| Formula | Symmetry | System | Method | Result |
|---|---|---|---|---|
| PBrCl₄ | #129 | - | DFT-HSE06 | calculated E_gap 3.38 eV |
| Sc₂MoN₃ | #21 | - | DFT-r2SCAN | maximum altermagnetic splitting ΔE_max 0.28 eV; average altermagnetic (AM) splitting of opposite-spin bands 0.040 eV; energy gain of the most stable altermagnetic configuration over the lowest non-altermagnetic one 36.8 meV per magnetic atom |
| Mg2InC | Cm | - | DFT-r2SCAN | mass density 3.77 g cm⁻³; energy above the convex hull of competing phases 48 meV atom⁻¹; cohesive energy of the solid 3.41 eV per atom; electronic density of states at the Fermi level N(EF) 0.28 per eV per atom |
| Co₂Cu₃ | #166 | - | DFT-r2SCAN | mass density 9.19 g cm⁻³; energy above the convex hull of competing phases 58 meV atom⁻¹; cohesive energy of the solid 4.17 eV per atom; electronic density of states at the Fermi level N(EF) 0.43 per eV per atom |
| Nb₃Pd | #223 | (310) surface | DFT-r2SCAN | WF 4.02 eV |
| SrAl3Ge2 | P-6m2 | - | DFT-r2SCAN | mass density 3.75 g cm⁻³; energy above the convex hull of competing phases 194 meV atom⁻¹; cohesive energy of the solid 3.60 eV per atom; electronic density of states at the Fermi level N(EF) 0.28 per eV per atom |
| BaMn3Se4 | P3121 | - | DFT-r2SCAN | formation energy from the elements -1.22 eV per atom |
| Co₂Au₂Se₅ | #12 | - | r²SCAN+rVV10 | formation energy from the elements -0.23 eV per atom |
| GaSiAsO₅ | #15 | - | r²SCAN+rVV10 | formation energy from the elements -2.17 eV per atom |
| Ge | I4/mmm | - | DFT-r2SCAN | total magnetic moment per atom 0.00 μB per atom |
| Chinese purple (BaCuSi₂O₆) | #142 | - | DFT-HSE06 | calculated E_gap 4.25 eV |
| Pd7Pt6Cu19 | Fm-3m | - | DFT-r2SCAN | total magnetic moment per atom 0.00 μB per atom |